| Crystal | Functional | Remark | Base-10 logarithm of the membrane-crossing rate per opening in s⁻¹ from the gas phase at 1 bar and 25 °C | Base-10 logarithm of the membrane-crossing rate per opening in s⁻¹ from the gas phase at 1 bar and 400 °C |
|---|---|---|---|---|
| one H2 molecule on free-standing graphene with a four-atom hole (one C and its three neighbours) | transition-state theory on HSE06-D3(BJ) on r2SCAN+rVV10 geometries | not checked against measurements; rough, by a factor of ten or more; no tunnelling | -13.9 | -2.5 |